crystal	case	functional	remark	EB(C 1s) (adsorbate-free surface E_vac = 0, calibrated to one experimental line) [eV]
F-covered α-cristobalite SiO2(101) (F coverage = 4.9 nm⁻²)	C atom (in C2H6N; bonded to 3 H and N; one of 2 alike) of reacted Zr(NMe2)4 (split into C6H18FN3Zr (with F from the slab, on O and Si) and C2H6N (on Si)), θ = 0.61 nm⁻²	PBEsol ΔSCF on r²SCAN+rVV10 geometries	its lab check passed, but had no case like this; other products may be lower	291.70